Within RPBE, diffusion of interstitial F in Ni [Fm-3m, #225] (ferromagnetic, at the highest saddle for diffusion in three dimensions, F next to 6 Ni) is found to have a minimum F-Ni distance of 1.91 Å, a d(F–nearest ideal Ni site) of 1.53 Å and a fluorine hopping distance of 1.53 Å.